Calculated properties

optB88-vdW predicts that TiSiGe (C2/m) has an electronic DOS in a window of about ±0.4 eV centered on the Fermi energy of 0.333 states/eV per atom. GGA-PBEsol predicts that NiSi (Pnma) (on the lattice of TiSi) has an average distance from each atom to its closest neighbor of 2.294 Å and an average nearest-neighbor distance at the 7-coordinate Ni site of 2.596 Å.